First-principles data

| Compound | Case | Theory | Remark | Result |
|---|---|---|---|---|
| copper on the gallium site near the interface of a-Al2O3 on a-InGa3Zn2O8 | 0.4 Å into the amorphous InGa3Zn2O8 from interface 1, at a site bonded to 4 O | DFT (r2SCAN) | one site in one model; one charge is only metastable; the glass itself may hold the carrier; includes a wider rearrangement of the stack | trap energy ET − EV for the +1/0 transition, with respect to the a-InGa3Zn2O8 valence band -0.83 eV |
| oxygen interstitial close to the amorphous HfO2/amorphous InGa3Zn2O8 interface | 0.0 Å into the amorphous HfO2 from interface 2, bonded to 2 O at charge +2, bonded to 2 Hf + 1 In + 1 Zn at charge -2 | HISS | one site in one model; a metastable level in HSE06; includes a wider rearrangement of the stack; the defect moves or rebonds away from this site; not converged with the cell's size; the same calculation in HSE06 missed its lab check | trap energy ET − EV for the 0/-1 transition, with respect to the a-InGa3Zn2O8 valence band 2.53 eV; trap energy ET − EV for the -1/-2 transition, with respect to the a-InGa3Zn2O8 valence band 2.07 eV |